First-principles data

Calculations on TaNb3C2N2 (space group P-6m2) with r²SCAN yield an atomic volume of 10.9 A^3/atom. Calculations on ScGe2 (space group Fddd) with HSE06 yield an atomic volume of 19.6 A^3/atom. With GGA-PBEsol, we obtain for Pb3Sn3TeSe5 (space group Cm) an atomic volume of 28.1 A^3/atom. With GGA-PBEsol, we obtain for intermetallic LaNi3Zn2 (space group Cmcm) an atomic volume of 15.6 A^3/atom.